Calculations on Au3 Zr2 [P4/nmm, no. 129] with r²SCAN yield a frequency of the lowest Γ-point optical mode (negative values denote imaginary frequencies) of 41.92 1/cm.
With PET-OMat-S (machine-learned potential), we obtain for Co1 Lu1 Si1 [P4/nmm, no. 129] (remark: without LO-TO splitting) a highest Γ-point phonon frequency of 364 1/cm.
With HSE12+SOC, we obtain for TaNb3C2As2 [P3m1] a cell volume per atom of 14.0 A^3/atom.
With r²SCAN, we obtain for Ta2NbIr [Fm-3m] (remark: without LO-TO splitting) a highest Γ-point phonon frequency of 239 1/cm.
With HSE06, we obtain for Cs3AuCl2 [I4/mmm] a cell volume per atom of 46.0 A^3/atom.
Calculations on Sr2HfAlO6 [Fm-3m] with SCAN yield a cell volume per atom of 12.2 A^3/atom.
Calculations on Ag2CaSnS4 [I-42m] with sX-LDA yield a calculated E_g of 1.88 eV.
With r²SCAN, we obtain for B31 nickel monosilicide (uniaxial strain ε = -2% along [100]) an electronic density of states near the Fermi level (within about 0.2 eV) of 0.231 states/eV per atom, a strain energy E_s of 2.595 meV per atom and a uniaxial normal stress (compression negative) of -3.512 GPa.
With WC, we obtain for Cl3 Cs2 I1 Sn1 [I4mm, no. 107] a directional harmonic mean hole mass ⟨1/m_h*⟩⁻¹ of 0.236 m_0.
With PBEsol, we obtain for SrCoO6Br [P312] (-1% uniaxial strain along [0001]) a cell volume per atom of 12.3 A^3/atom.
Calculations on Ca2LaO3 [P-3m1] with MACE-MPA-0 (machine-learned potential) (remark: without LO-TO splitting) yield a highest Γ-point phonon frequency of 420 1/cm.
With HSEsol, we obtain for Pt1 W1 [P4/nmm, no. 129] (remark: without LO-TO splitting) a highest Γ-point phonon frequency of 233 1/cm.